Simulation summary

Sr₃CaY₂O₆ (Cm) / r2SCAN meta-GGA / E_f -3.01 eV/atom
IrPS3Se (C2/m) / HSE06+D3 / calculated smallest valence-to-conduction band gap at the same k-point 2.610 eV
PtPd₃Ag₂, slab cut parallel to the (001) plane, about 8 Å thick (on the ordered crystal's own axes), with Cu for the outermost Ag / r2SCAN meta-GGA / electronic density of states near the Fermi level (within about 0.2 eV) 1.125 states/eV per atom
TaS₂H (R3m) / SCAN (remark: doubtful: it includes the strain energy of another functional's geometry) / E_f -0.96 eV/atom
MgSc2Ni (P4/mmm), (110) surface, 9.0 Å film / MGGAC / workfunction 3.42 eV
Ti₆CrGa₅(001) surface (Immm), 18.0 Å film / HSE06 hybrid DFT / calculated band gap 0.00 eV
Sc₂PdCuAl₄ (Amm2), Ti_{Sc} center (next to 10 Al and 3 Cu), 1 in 8 / HSEsol / electronic density of states near the Fermi level (within about 0.4 eV) 0.265 states/eV per atom
Nb₈CN₃ (P3̄m1), neutral C_{N} center (site 2 of 2), 48-atom cell / r2SCAN meta-GGA / mean outward displacement of first-shell atoms from the defect site 0.005 Å / largest host-atom relaxation distance 0.011 Å